The reaction Ru(tmm)(CO)3 → Ru(tmm)(CO)2* + CO (Ru(tmm)(CO)3 = tricarbonyl(trimethylenemethane)ruthenium) at a full inhibitor layer of acetic acid (bound by AcOH + OH* → C2H3O2* + H2O; 3.4 per nm²) on amorphous WO3 with 4.1 OH per nm² (a model of tungsten's native oxide) (1.46 nm² cell, gas at 10 Pa) was studied in transition-state theory on r2SCAN+rVV10 (remark: not checked against measurements; from a constrained structure, not a true saddle; one patch of a glass that a learned potential made; with estimated vibrations), where its Arrhenius activation energy referenced to the adsorbed state at 250 °C equals 1.57 eV, its log10 of the attempt frequency for reaction from the adsorbed state in s⁻¹ at 250 °C equals 13.0, its log10 of the surface reaction rate constant relative to the adsorbed state, k in s⁻¹, T = 250 °C equals -2.1, its log10 kr (reverse reaction, kr in s⁻¹) at 250 °C equals 9.2 and its log10 of the fraction of impinging molecules that react at 250 °C equals -14.3.

The reaction O-H* + Ru(EtCp)(NC4H4) → O-Ru(EtCp)* + pyrrole (Ru(EtCp)(NC4H4) = (ethylcyclopentadienyl)(pyrrolyl)ruthenium) at a full inhibitor layer of acetic acid (bound by AcOH + OH* → C2H3O2* + H2O; 3.4 per nm²), less one molecule per cell, on a-SiO₂ with a surface OH coverage of 4.1 per nm² (1.45 nm² surface unit cell, gas-phase pressure of 10 Pa) was studied in transition-state theory on r2SCAN+rVV10 (remark: not checked against measurements; one patch of a glass that a learned potential made; the slab has a lower form; with estimated vibrations), where its Arrhenius activation energy referenced to the adsorbed state at 250 °C equals 1.36 eV, its log10 of the attempt frequency for reaction from the adsorbed state in s⁻¹ at 250 °C equals 12.1, its log10 of the surface reaction rate constant relative to the adsorbed state, k in s⁻¹, T = 250 °C equals -1.0, its log10 kr (reverse reaction, kr in s⁻¹) at 250 °C equals 10.0, its Arrhenius activation energy for desorption of the gaseous product at 250 °C equals 0.52 eV and its log10(ν_des / s⁻¹) of the gaseous product at 250 °C equals 17.7.

The reaction O-H* + SiMe3(NMe2) → O-SiMe3* + HNMe2 (SiMe3(NMe2) = (dimethylamino)trimethylsilane) on OH-terminated wz-CoO(0001), 5.7 bridge-bonded OH per nm², a model for cobalt's native oxide (1.40 nm² surface unit cell, gas-phase pressure of 10 Pa) was studied in transition-state theory on r2SCAN+rVV10 (remark: this method missed its lab check on sticking probabilities; a lower path may exist; the saddle may be that of another motion; with estimated vibrations), where its Arrhenius activation energy referenced to the adsorbed state at 250 °C equals 0.88 eV, its log10 of the attempt frequency for reaction from the adsorbed state in s⁻¹ at 250 °C equals 11.1, its log10 of the surface reaction rate constant relative to the adsorbed state, k in s⁻¹, T = 250 °C equals 2.6, its log10 kr (reverse reaction, kr in s⁻¹) at 250 °C equals -0.4 and its log10 of the fraction of impinging molecules that react at 250 °C equals -8.2.

The reaction [C4H8O3P]H* + RuO4 → [C4H8O3P]ORuO2(OH)* at a full inhibitor layer of butylphosphonic acid (bound by BuPO3H2 → PC4H10O3* + ½ H2; 5.7 per nm²) on clean Ru(0001) (1.57 nm² surface unit cell, gas-phase pressure of 10 Pa) was studied in transition-state theory on rev-vdW-DF2//r2SCAN+rVV10 (remark: not checked against measurements; each molecule is taken to wait as the bound ion; the adsorbed precursor is ionized, so this holds only at about one per cell; the reference layer relaxed to a lower form; with estimated vibrations), where its Arrhenius activation energy referenced to the adsorbed state at 250 °C equals 1.34 eV and its log10 of the surface reaction rate constant relative to the adsorbed state, k in s⁻¹, T = 250 °C equals -1.5.

Within transition-state theory on HSE06-D3(BJ)//r2SCAN+rVV10, the reaction O-H* + MoCl5 → O-MoCl4* + HCl at a full inhibitor layer of acetic acid (bound by AcOH + OH* → C2H3O2* + H2O; 3.9 per nm²), less one molecule per cell, on a-Ta₂O₅ with a surface OH coverage of 4.7 per nm² (1.27 nm² surface unit cell, gas-phase pressure of 10 Pa) (remark: not checked against measurements; one patch of a glass that a learned potential made; the slab has a lower form; with estimated vibrations) is found to have an Arrhenius activation energy referenced to the adsorbed state at 400 °C of 0.95 eV, a log10 of the surface reaction rate constant relative to the adsorbed state, k in s⁻¹, T = 400 °C of 6.1, a log10 kr (reverse reaction, kr in s⁻¹) at 400 °C of 5.4 and a log10 of the fraction of impinging molecules that react at 400 °C of 0.0.

Within transition-state theory on r2SCAN+rVV10, the reaction [C4H10N]H* + RuO4 → [C4H10N]ORuO2(OH)* at a full inhibitor layer of butylamine (bound by BuNH2 → C4H11N*; 1.7 per nm²) on amorphous Si₃N₄ surface with 4.3 NH₂ nm⁻² and 4.3 NH nm⁻² (1.16 nm² surface unit cell, gas-phase pressure of 10 Pa) (remark: not checked against measurements; its edge-sharing tetrahedra may be unusually reactive; one patch of a glass that a learned potential made; the adsorbed precursor is ionized, so this holds only at about one per cell; the slab has a lower form; with estimated vibrations) is found to have an Arrhenius activation energy referenced to the adsorbed state at 250 °C of 0.83 eV, a log10 of the attempt frequency for reaction from the adsorbed state in s⁻¹ at 250 °C of 11.3 and a log10 of the surface reaction rate constant relative to the adsorbed state, k in s⁻¹, T = 250 °C of 3.4.

Within transition-state theory on r2SCAN+rVV10, the reaction HfCl4 → HfCl3* + Cl* at a full inhibitor layer of 3-hexyne (bound by hexyne → C6H9* + ½ H2; 3.4 per nm²), less one molecule per cell, on clean W(110) (1.48 nm² surface unit cell, gas-phase pressure of 10 Pa) (remark: not checked against measurements; from a constrained structure, not a true saddle; the top may be a constrained point on the way into the layer; with estimated vibrations) is found to have an Arrhenius activation energy referenced to the adsorbed state at 250 °C of 0.15 eV, a log10 of the attempt frequency for reaction from the adsorbed state in s⁻¹ at 250 °C of 12.1, a log10 of the surface reaction rate constant relative to the adsorbed state, k in s⁻¹, T = 250 °C of 10.7, a log10 kr (reverse reaction, kr in s⁻¹) at 250 °C of -2.3 and a log10 of the fraction of impinging molecules that react at 250 °C of -1.0.

Within transition-state theory on HSE06-D3(BJ)//r2SCAN+rVV10, the reaction O-H* + Si3H8 → O-SiH(SiH3)2* + H2 on a-Al₂O₃ with a surface OH coverage of 7.2 per nm² (1.11 nm² surface unit cell, gas-phase pressure of 10 Pa) (remark: r2SCAN+rVV10 missed its lab check on sticking probabilities; a higher saddle may lie on the way; includes a surface proton's move; one patch of a glass that a learned potential made; other bonds change too; the slab has a lower form) is found to have an Arrhenius activation energy referenced to the adsorbed state at 250 °C of 0.86 eV and a log10 of the surface reaction rate constant relative to the adsorbed state, k in s⁻¹, T = 250 °C of 3.1.

The reaction RuO4 → RuO3* + O* at a full inhibitor layer of 1-hexyne (bound by BuCCH → C6H9* + ½ H2; 6.1 per nm²) on clean Cu(111) (1.48 nm² surface unit cell, gas-phase pressure of 10 Pa) was studied in transition-state theory on r2SCAN+rVV10 (remark: not checked against measurements; each molecule is taken to wait as the bound ion; from a constrained structure, not a true saddle; the adsorbed precursor is ionized, so this holds only at about one per cell; the inhibitors move aside, over an unknown barrier; the rate leaves out the wait in a deeper state, so may be far too fast; the top may be a constrained point on the way into the layer; with estimated vibrations), where its Arrhenius activation energy referenced to the adsorbed state at 250 °C equals 1.09 eV, its log10 of the attempt frequency for reaction from the adsorbed state in s⁻¹ at 250 °C equals 12.1 and its log10 of the surface reaction rate constant relative to the adsorbed state, k in s⁻¹, T = 250 °C equals 1.5.

The reaction O-H* + MoO2Cl2 → O-MoO2Cl* + HCl at a full inhibitor layer of butanethiol (bound by BuSH + OH* → C4H9S* + H2O; 3.3 per nm²), less one molecule per cell, on a-HfO₂ with a surface OH coverage of 6.7 per nm² (1.19 nm² surface unit cell, gas-phase pressure of 10 Pa) was studied in transition-state theory on r2SCAN+rVV10 (remark: not checked against measurements; one patch of a glass that a learned potential made; with estimated vibrations), where its Arrhenius activation energy referenced to the adsorbed state at 400 °C equals 0.55 eV, its log10 of the attempt frequency for reaction from the adsorbed state in s⁻¹ at 400 °C equals 13.2, its log10 of the surface reaction rate constant relative to the adsorbed state, k in s⁻¹, T = 400 °C equals 9.1, its log10 kr (reverse reaction, kr in s⁻¹) at 400 °C equals 11.1, its Arrhenius activation energy for desorption of the gaseous product at 400 °C equals 0.35 eV and its log10(ν_des / s⁻¹) of the gaseous product at 400 °C equals 15.7.

Within transition-state theory on r2SCAN+rVV10, the reaction F* + SiMe3(NMe2) → NMe2* + SiMe3F (SiMe3(NMe2) = (dimethylamino)trimethylsilane) on F-covered TiN(111) with all sites of the next N plane occupied by F (0.93 nm² surface unit cell, gas-phase pressure of 10 Pa) (remark: this method missed its lab check on sticking probabilities; a higher saddle may lie on the way; a structure isn't fully relaxed) is found to have an Arrhenius activation energy referenced to the adsorbed state at 250 °C of 2.83 eV, a log10 of the attempt frequency for reaction from the adsorbed state in s⁻¹ at 250 °C of 8.8, a log10 of the surface reaction rate constant relative to the adsorbed state, k in s⁻¹, T = 250 °C of -18.4 and a log10 of the fraction of impinging molecules that react at 250 °C of -31.3.

The reaction MoCp2H2 → C10H11Mo* + H* (by C-H scission; MoCp2H2 = bis(cyclopentadienyl)dihydridomolybdenum) at a full inhibitor layer of aniline (bound by aniline → C6H6N* + ½ H2; 2.6 per nm²) on bare Mo(110) (1.54 nm² cell, gas at 10 Pa) was studied in transition-state theory on optB88-vdW//r2SCAN+rVV10 (remark: not checked against measurements; an upper limit; from a constrained structure, not a true saddle; the true top may be higher; with estimated vibrations), where its Arrhenius activation energy referenced to the adsorbed state at 250 °C equals 2.09 eV, its log10 of the surface reaction rate constant relative to the adsorbed state, k in s⁻¹, T = 250 °C equals -8.2 and its log10 of the fraction of impinging molecules that react at 250 °C equals -18.1.